Simulation summary

| crystal | case | theory | remark | C_Q(¹⁷O) [MHz] | quadrupole asymmetry parameter η |
|---|---|---|---|---|---|
| amorphous InGaZnO4 (cooled at 3 K/ps) | O atom (bonded to 1 In and 2 Ga; 2.55 Å from the defect) at an O vacancy holding one H (charge -1; as H on metal; the missing O was bonded to 2 In and 1 Zn; nearest metals Zn at 1.4 Å, Ga at 1.5 Å, In at 2.4 Å, Zn at 2.9 Å and Zn at 3.5 Å) | DFT (r2SCAN) | such values missed their lab check; a learned potential made the glass; metals trap two of the electrons, and in HSE06 such forms are almost never as stable as charge +1 | 5.25 | 0.55 |